tetragonal SrTiO₃(001) with TiO₂ termination, initially bare, after uptake of 2.5 HF/nm², 1.21 nm² cell
functional: r2SCAN+rVV10
remark: a rebuilt layer, which a real surface needn't reach
mean Bader charge before the modification (surface O bonded to 1 H of the added atoms): -1.25 e
mean Bader charge after the modification (surface O bonded to 1 H of the added atoms): -1.30 e
mean length of the intact back bonds to Sr, Ti before the modification (surface O bonded to 1 H of the added atoms): 2.313 Å
mean length of the intact back bonds to Sr, Ti after the modification (surface O bonded to 1 H of the added atoms): 2.616 Å

Ge(100)-(2×1) slab with one OH at the same end of every dimer in a row and one H at the opposite end, C atom (in C2H4; bonded to 2 H and C, and to Ge of the surface; one of 2 alike) of reacted C2H4 (inserted into a surface Ge-Ge bond), coverage 0.78 per nm²
functional: HSE06 ΔSCF on r2SCAN+rVV10 geometries
remark: not checked against measurements; other products may be lower
core-level C 1s binding-energy shift (relative to C bonded to 2 H and C in gaseous C2H4): -1.91 eV